Within r2SCAN+rVV10, the (010) facet of monoclinic K₂CdO₃ (Cc, no. 9) is found to have a γ_surf of 0.45 J m⁻². Within DFT-r2SCAN, the (111) surface of Ti3Sn (Pm-3n) is found to have a γ_surf of 1.84 J m⁻². The (110) facet of tetragonal MnCo₃ intermetallic (P4/mmm, no. 123) was studied in DFT-r2SCAN, where its γ_surf equals 2.60 J m⁻². The (110) facet of orthorhombic Fe₆GaAl₅ intermetallic (Cmmm, no. 65) was studied in DFT-r2SCAN, where its γ_surf equals 2.12 J m⁻². The (101̄0) facet of rhombohedral bismuth iridium oxide Bi₆IrO₁₂ (R3̄, no. 148) was studied in DFT-r2SCAN, where its γ_surf equals 0.37 J m⁻². The (101̄0) facet of hexagonal Y₃SiN₄F (P6₃mc, no. 186) was studied in DFT-r2SCAN (remark: may be polar), where its γ_surf equals 1.79 J m⁻². Within DFT-r2SCAN, the (114) surface of BiPO4 (I41/a) (remark: perhaps lowered by a distortion) is found to have a γ_surf of 0.65 J m⁻². The (011̄8) facet of rhombohedral As₂TeSe₂ (R3̄m, no. 166) was studied in r2SCAN+D4 (remark: perhaps lowered by a distortion), where its γ_surf equals 0.36 J m⁻². The (110) surface of Mn2Pd2Al (I4/mmm) was studied in DFT-r2SCAN, where its γ_surf equals 1.36 J m⁻². Within r2SCAN+U, the (100) facet of orthorhombic rubidium iron oxide RbFeO₂ (Pna2₁, no. 33) is found to have a γ_surf of 0.88 J m⁻². Within DFT-r2SCAN, the (011̄1) facet of trigonal barium tin germanide Ba₃Sn₄Ge₂ (P3̄m1, no. 164) is found to have a γ_surf of 0.63 J m⁻². The (001) surface of BaMn4N3 (P4/mmm) was studied in DFT-r2SCAN (remark: perhaps lowered by a distortion), where its γ_surf equals 0.68 J m⁻². The (101̄6) facet of hexagonal CaPd₄Ga₃ intermetallic (P6₃/mmc, no. 194) was studied in DFT-r2SCAN, where its γ_surf equals 1.08 J m⁻². Within DFT-r2SCAN, the (210) facet of cubic Sc₆Os₇Al₁₆ intermetallic (Fm3̄m, no. 225) is found to have a γ_surf of 2.00 J m⁻². Within r2SCAN+U, the (010) facet of monoclinic FeMnGdSrO₆ (P2₁, no. 4) (remark: may be polar) is found to have a γ_surf of 1.45 J m⁻². The (101̄4) facet of rhombohedral Be₄ScC₂N (R3m, no. 160) was studied in DFT-r2SCAN, where its γ_surf equals 1.38 J m⁻². The (100) facet of tetragonal barium gold bismuth antimonide Ba₄Au₂BiSb (P4/mmm, no. 123) was studied in r2SCAN+rVV10, where its γ_surf equals 0.61 J m⁻². The (201̄) facet of monoclinic AlBO₃ (C2/m, no. 12) was studied in DFT-r2SCAN, where its γ_surf equals 0.19 J m⁻². The (013) facet of orthorhombic hafnium selenide Hf₂Se₃ (Fddd, no. 70) was studied in DFT-r2SCAN, where its γ_surf equals 0.54 J m⁻². Within DFT-r2SCAN, the (011) facet of monoclinic sodium indium tin oxide NaInSnO₄ (P2₁/c, no. 14) is found to have a γ_surf of 1.27 J m⁻². Within DFT-r2SCAN, the (010) facet of orthorhombic sodium vanadium oxide Na₇VO₆ (Pna2₁, no. 33) is found to have a γ_surf of 0.44 J m⁻². The (102̄) facet of monoclinic sodium barium chromium fluoride NaBaCr₂F₉ (P2₁/c, no. 14) was studied in r2SCAN+U (remark: perhaps lowered by a distortion), where its γ_surf equals 0.60 J m⁻². The (103) facet of tetragonal Co₃Cu₅ intermetallic (P4/mmm, no. 123) was studied in DFT-r2SCAN, where its γ_surf equals 1.97 J m⁻². Within DFT-r2SCAN, the (110) facet of monoclinic samarium molybdenum manganese germanide Sm₂MoMn₃Ge₄ (Pm, no. 6) is found to have a γ_surf of 1.00 J m⁻². The (011̄2) facet of trigonal Nb₂RuBa₂KO₉ (P3̄m1, no. 164) was studied in DFT-r2SCAN, where its γ_surf equals 1.13 J m⁻². The (001) surface of Sc4Sn7Sb4S24 (C2/m) was studied in r2SCAN+rVV10, where its γ_surf equals 0.13 J m⁻². The (101) facet of tetragonal Mn₄Ir₃Al₄ intermetallic (P4/mmm, no. 123) was studied in DFT-r2SCAN, where its γ_surf equals 1.84 J m⁻². The (101̄3) facet of hexagonal Hg₃AsSe₄Br (P6₃mc, no. 186) was studied in r2SCAN+rVV10 (remark: may be polar), where its γ_surf equals 0.41 J m⁻². Within r2SCAN+rVV10, the (210) facet of cubic Cs₃Sb (Fm3̄m, no. 225) is found to have a γ_surf of 0.32 J m⁻². Within DFT-r2SCAN, the (210) facet of orthorhombic AlGaInMnTi₄ (Pmmm, no. 47) is found to have a γ_surf of 1.76 J m⁻². The (213̄1) facet of hexagonal Cr₆Ti₃Zr₃Ge₅Si (P6̄2m, no. 189) was studied in DFT-r2SCAN, where its γ_surf equals 2.14 J m⁻². Within DFT-r2SCAN, the (001) facet of orthorhombic copper gold tin germanide Cu₅AuSnGe (Pmm2, no. 25) is found to have a γ_surf of 0.94 J m⁻².